DFT results

[PET-OMat-S (machine-learned potential)] BaSnS3 in Pnma, #62: E_form = -1.07 eV per atom